- cubic NiMg (Pm-3m), Va_Ni^0: r2SCAN with the RPA's correction RPA-corrected vacancy formation energy of the most electronegative element 0.53 eV
- orthorhombic Nb2B3 (Cmcm), Va_B^0: r2SCAN with the RPA's correction RPA-corrected vacancy formation energy of the most electronegative element 0.88 eV
- tetragonal NiSbO4 (I41md), Va_O^0: r2SCAN with the RPA's correction RPA-corrected vacancy formation energy of the most electronegative element 1.90 eV
- tetragonal zirconium silicate (I41/amd), Va_O^0: r2SCAN with the RPA's correction RPA-corrected vacancy formation energy of the most electronegative element 6.16 eV
- Ca3Ga3TaSi2O14 (P321), neutral O vacancy: r2SCAN with the RPA's correction RPA-corrected vacancy formation energy of the most electronegative element 5.16 eV
- orthorhombic V2TiC (Cmcm), Va_C^0: r2SCAN with the RPA's correction RPA-corrected vacancy formation energy of the most electronegative element 3.27 eV
- cubic AuSc (Pm-3m), Va_Au^0: r2SCAN with the RPA's correction RPA-corrected vacancy formation energy of the most electronegative element 2.20 eV
- monoclinic Mo5C2 (C2/c), Va_C^0: r2SCAN with the RPA's correction RPA-corrected vacancy formation energy of the most electronegative element 1.41 eV